Simulation summary

Formula & Symmetry & Case & Method & Remark & Formation energy [eV] \\
\hline
hexagonal Mo3TiSe8 & No. 187 & neutral titanium interstitial, 36-atom cell, chemical potentials of the pure elements & rVV10 & doubtful: the cells may differ in a second way, such as a distortion that only some of them made, so their differences needn't come from the stated change & -0.38 \\
triclinic Al4GaCu7 & No. 2 & neutral copper vacancy (next to 5 Al, 6 Cu and 1 Ga), 24-atom cell, chemical potentials of the pure elements & r²SCAN+D3(BJ)-ATM & - & 0.97 \\
rhombohedral B4P2AsSb & No. 160 & neutral antimony vacancy, 72-atom cell, chemical potentials of the pure elements & r²SCAN & - & 2.90 \\
tetragonal Ag4Y3Ca & No. 123 & neutral yttrium interstitial, 32-atom cell, chemical potentials of the pure elements & r²SCAN+rVV10 & - & 3.20 \\
cubic CuRhIrSi & No. 216 & neutral copper-on-rhodium antisite defect, 32-atom cell, chemical potentials of the pure elements & r²SCAN+SOC & - & 0.90 \\
ScHfGa6 & P4/mmm & neutral Ga vacancy (next to 8 Ga and 4 Sc), 32-atom cell, from the pure elements & GGA-PBEsol & doubtful & 0.82 \\
tetragonal BiPt9Hf2 & No. 123 & neutral platinum vacancy (site 2 of 4), 24-atom cell, chemical potentials of the pure elements & OFR2 & doubtful: it includes the strain energy of another functional's geometry & 2.13 \\
tetragonal Al6Ni5Pt & No. 123 & neutral aluminum vacancy (site 3 of 3), 48-atom cell, chemical potentials of the pure elements & HSE & doubtful: it includes the strain energy of another functional's geometry & 2.94 \\
cubic Nb3ScBa4O12 & No. 229 & neutral oxygen vacancy (next to 1 Nb and 1 Sc), 40-atom cell, chemical potentials of the pure elements & rMS-RPBEl & doubtful: it includes the strain energy of another functional's geometry & 6.08 \\
rhombohedral NbTi4CN4 & No. 166 & neutral titanium vacancy (next to 6 N), 40-atom cell, chemical potentials of the pure elements & MACE-MPA-0 (machine-learned potential) & - & 3.78 \\
monoclinic Zn2CdRb2S4 & No. 12 & neutral cadmium-on-zinc antisite defect, 36-atom cell, chemical potentials of the pure elements & vdW-DF & doubtful: it includes the strain energy of another functional's geometry & 0.58 \\
rhombohedral CdK4Br6 & No. 167 & neutral potassium vacancy (6-fold site), 44-atom cell, chemical potentials of the pure elements & PET-OMat-S (machine-learned potential) & - & 3.24 \\